First-principles data

Li2AuI (space group Fm-3m, no. 225) by HSE06 hybrid DFT → mean atomic volume 22.2 Å^3/atom
Hf3Ti2In (space group Cmmm, no. 65), external pressure of 1.5 GPa by r2SCAN+D3(BJ) → mean atomic volume 19.8 Å^3/atom